{"compound": "GaAl2P2As", "space_group": "P3m1, no. 156", "method": "HSE06 hybrid DFT", "theoretical smallest valence-to-conduction band gap at the same k-point [eV]": 2.536}
{"compound": "Mg2CdZnO4", "space_group": "Pmmm, no. 47", "method": "QSGW", "theoretical smallest valence-to-conduction band gap at the same k-point [eV]": 3.960}
{"compound": "CH5NO2", "space_group": "Pc, no. 7", "system": "under 2 GPa pressure", "method": "HSE06+D3(BJ)", "theoretical smallest valence-to-conduction band gap at the same k-point [eV]": 6.412}
{"compound": "Ba4MgS5", "space_group": "R-3m", "method": "DSH", "theoretical smallest valence-to-conduction band gap at the same k-point [eV]": 4.055}
{"compound": "Ga3AlPAs3", "space_group": "Pmm2, no. 25", "system": "+1.5% uniaxial deformation along [010]", "method": "DD-r²SCANH", "theoretical smallest valence-to-conduction band gap at the same k-point [eV]": 1.796}
{"compound": "alpha-WO3", "space_group": "P4/nmm, no. 129", "method": "HSE06 hybrid DFT", "theoretical smallest valence-to-conduction band gap at the same k-point [eV]": 1.770, "lab value": "WO3 (P21/c): smallest direct gap = 3.5 eV (direct optical gap, photoelectrochemical)"}
{"compound": "ZrTiHf2O8", "space_group": "C222", "system": "on the lattice of ZrTiGe2O8", "method": "DFT (PBEsol)", "theoretical smallest valence-to-conduction band gap at the same k-point [eV]": 3.352}
{"compound": "InAl3As3Sb", "space_group": "P3m1", "method": "HSE06 hybrid DFT", "theoretical smallest valence-to-conduction band gap at the same k-point [eV]": 1.081}